Computed values

crystal	system	functional	remark	equilibrium trap charge state with the Fermi level at E$_v$ of GaN [e]	stable charge state for the Fermi level at the GaN conduction band minimum [e]
Ga vacancy near the interface of SiO$_2$ on the polar faces of GaN	d = 5.9 Å from interface 1 into GaN, (0001) Ga-face of GaN abutting SiO$_2$, NN: 4 N	HISS	one site in one model; shallow levels aren't counted; the defect moves or rebonds away from this site; a broken-symmetry spin state	4	-3
F-decorated V_N near the interface between HfO$_2$ and GaN(0001)	Ga-face GaN(0001)/HfO$_2$, interface no. 1, 1.5 Å on the GaN side	hybrid DFT (HSE06)	one site in one model; shallow levels aren't counted; includes a wider rearrangement of the stack; its depth differs with its charge	2	0.00
a Ga dangling bond (backed by three N) with added F near the interface of Si3N4 on GaN(1-100)	0.6 Å into the GaN from interface 1	TASK	one site in one model; shallow levels aren't counted; a lower structure may be missing; the passivant also bonds to other atoms; the carrier is trapped on other atoms nearby	1	0.00
C on Ga's site with added H near the interface of Al2O3 on GaN(0001)	Ga-face GaN(0001)/Al$_2$O$_3$, interface no. 1, 5.9 Å on the GaN side	TASK	one site in one model; shallow levels aren't counted; the passivant doesn't stay bonded at the defect	2	0.00
V_O near the Al$_2$SiO$_5$/GaN(0001) interface	3.3 Å from interface 2 into the amorphous Al$_2$SiO$_5$, N-polar (000$\bar{1}$) GaN/Al$_2$SiO$_5$ interface, site with 1 Al + 1 Si neighbours	HISS	one site in one model; shallow levels aren't counted; a nearby site is lower; a lower state of another sort isn't counted; includes a wider rearrangement of the stack; a lower structure may be missing	2	0.00